Calculated properties

We ran r²SCAN on an O atom (bonded to 1 In, 1 Ga and 1 Zn; 2.94 Å from the defect) at an O vacancy (charge +2; the missing O was bonded to 1 In and 2 Ga; nearest metals Ga at 1.9 Å, Ga at 2.0 Å, In at 2.6 Å, In at 3.0 Å and Zn at 3.5 Å) in low-density a-InGaZnO4 (ρ = 5.24 g/cm³) (remark: not checked against measurements; a learned potential made the glass; without the cell's charged background, about 0.2 eV higher per unit of positive charge; with the core hole its sign may differ) and found that its initial-state O 1s core-level binding energy shift relative to the O average in the defect-free film is 0.26 eV and its defect-induced initial-state shift in the O 1s binding energy of the same atom is 0.03 eV.